DFT results

r2SCAN molecular dynamics run on bare (111) face of Pt, one impact of a neutral 4 eV Xe atom, polar angle of incidence 45°, impact parameters of 1.69 Å and 0.41 Å with respect to two first-layer Pt atoms, surface temperature 0 K, depth counted downward from the top host atom (remark: one trajectory, not a mean) finished: kinetic energy of the slab (at 1.3 fs) = 0.00 eV, kinetic energy of the slab (at 27.2 fs) = 0.00 eV, kinetic energy of the slab (at 53.7 fs) = 0.00 eV, kinetic energy of the slab (at 80.2 fs) = 0.00 eV, kinetic energy of the slab (at 107.3 fs) = 0.02 eV, kinetic energy of the slab (at 131 fs) = 0.27 eV